Calculated properties

Q: What does LDA give for the point defect Hg(Ga) in ordered In0.75Ga0.25Se [P3m1, #156] (substitution level 1/4) (remark: doubtful)?
A: The net spin moment of the cell is 0.000 μB and the largest spin moment on one atom is 0.000 μB.

Task: estimate the GGA-PBEsol result for In substituting for Zn (next to 3 S and 1 Se) in CdZn2S2Se [P3m1] (1 in 8) (remark: doubtful).
Answer: net spin moment of the cell 0.108 μB and largest spin moment on one atom 0.028 μB

Q: What does GGA-PBE give for the point defect v(Cl)^{0} in Tl3ClBr2 [P-6m2, #187] (-2.4% biaxial strain in the (0001) plane of the ordered structure, 24-atom supercell) (remark: doubtful: the moment doesn't fit the electron count, so bands are partly filled on this k-mesh)?
A: The net spin moment of the cell is 0.778 μB and the largest spin moment on one atom is 0.016 μB.

Q: What does r²SCAN give for the point defect P(O) (next to 3 Cd and 1 Zn) in CdZn2O3 [P6_3mc, #186] (substitution level 1/18)?
A: The net spin moment of the cell is 1.094 μB and the largest spin moment on one atom is 0.327 μB.

Task: estimate the GGA-PBEsol result for the point defect v(Si)^{0} in ordered Ge1.5Si1.5N4 [P-6, #174] (28 atoms per supercell) (remark: doubtful: the moment doesn't fit the electron count, so bands are partly filled on this k-mesh).
Answer: net spin moment of the cell 3.405 μB and largest spin moment on one atom 0.659 μB

Task: estimate the r2SCAN+rVV10 result for Nb substituting for Hf in monoclinic HfO2 [P21/c] (25% Nb).
Answer: net spin moment of the cell 1 μB and largest spin moment on one atom 0.822 μB

Q: What does r²SCAN give for the point defect Sc(Ti) (site 1 of 2) in Ba2SrTi3O9 [Pm, #6] (substitution level 1/6)?
A: The net spin moment of the cell is 0.988 μB and the largest spin moment on one atom is 0.080 μB.

Q: What does PW91+U give for the point defect Sn(Bi) (site 1 of 2) in ordered BiGa0.5Al0.5O3 [R3, #146] (substitution level 1/8)?
A: The net spin moment of the cell is 1 μB and the largest spin moment on one atom is 0.378 μB.